Computed values

Q: What does r2SCAN+rVV10 give for the potassium thorium phosphide K$_2$ThP$_2$ (#164)?
A: The density is 4.21 g/cm³, the energy above competing phases is 61 meV/atom and the cohesive energy is 3.96 eV/atom.

Task: estimate the r2SCAN meta-GGA result for the L12 TiRh$_3$(110) surface.
Answer: surface energy 2.53 J/m²

Q: What does PET-MAD (on structures that it relaxed, not DFT) give for a (001) slab of yttrium zirconium antimonide YZrSb (#139)?
A: The barrier to splitting gaseous H2 by a learned potential, which relaxed the structures is 0.76 eV.

Task: estimate the PBEsol with a tuned U result for a hole in MgO at strains of −2% and −1%.
Answer: self-trapping energy 0.185 eV and hopping barrier 0.362 eV